ordered Sn0.5Ge0.5O2 (P-421m) by DFT-PBEsol (remark: doubtful) -> mean electronic relative permittivity 4.622, long-wavelength refractive index (mean over directions) 2.150
Ni2PdCuSn4 (P2/m) by SevenNet-l3i5 (machine-learned potential) -> formation energy -0.3 eV/atom
ordered Sn0.75Ge0.25O2 (P2), uniaxial strain ∥ [010]: +2%, transverse dimensions constant by rSCAN -> electron effective mass 0.20 m_e
L11 PtCu, (0001) plane strained biaxially by +1% by DFT (LDA) (remark: doubtful) -> density of states within about 0.2 eV of the Fermi level 0.426 states/eV per atom
NiAs-type molybdenum mononitride by DFT-PBE -> lattice constant a 2.857 Å, lattice constant c 5.673 Å, density 9.104 g/cm³, mean distance to the nearest neighbour 2.176 Å [observed: MoN (hexagonal): density = 9.18 g/cm³ (theoretical (full) density)]
ordered MoS1.5Se0.5 (P21/m), +0.5% axial strain in the [010] direction by PBE+D3(BJ) -> theoretical smallest direct gap 1.296 eV
Ga2AlAsSb2 (P3m1), (0001) plane strained biaxially by +0.5% by SevenNet-l3i5 (machine-learned potential) -> volume 28 Å³/atom
ordered Sn0.25Si0.25Ge0.5 (Pm), Pm-ordered, unlike-pair fraction 44% by optB86b-vdW -> density of states within about 0.4 eV of the Fermi level 0.076 states/eV per atom
Fe3Co4Pd5 (Pmmm) by MACE-MPA-0 (machine-learned potential) -> bulk modulus 172 GPa
Pb3SnTe4 (P4/mmm) by SevenNet-0 (machine-learned potential) -> elastic constant C44 12.12 GPa, Poisson's ratio (Hill average) 0.264, longitudinal speed of sound in a polycrystal 2.995 km/s, transverse speed of sound in a polycrystal 1.696 km/s, elastic Debye temperature 171.9 K
Si2COS (Cc), -1.6% axial strain in the [010] direction by SevenNet-l3i5+D3(BJ) (machine-learned potential) -> energy relative to the unstrained cell 0.768 meV/atom, uniaxial stress, positive in tension -0.985 GPa
rutile VO2 (P42/mnm) by BLYP -> theoretical band gap 0.0 eV [observed: VO2 (phase not stated): optical gap = 0.6 eV (threshold of d-d transitions, semiconducting phase, optical absorption)]